First-principles data

- Si2H6 adsorbed on W(110)-(2×1)-O with 0.5 ML O in threefold hollows, undissociated, 0.88 molecules/nm²: r²SCAN+rVV10 (remark: at best metastable, as a reacted form is lower in r2SCAN+rVV10) adsorbate-induced work-function shift, Δφ -0.47 eV